DFT results

When NbCu2 (Fd-3m, No. 227) is calculated with rSCAN, the theoretical band gap is 0.00 eV.

When Y3Hg2Al7 (R-3m, No. 166) is calculated with DFT-HSE06, the theoretical band gap is 0.00 eV.

When Sc2OsAg (P4/mmm, No. 123) is calculated with DFT-r2SCAN, the theoretical band gap is 0.00 eV.

We ran DFT-HSE06 on ordered Mg0.25Cd0.25Zn0.5S (I-4m2, No. 119) and found that its theoretical band gap is 1.01 eV.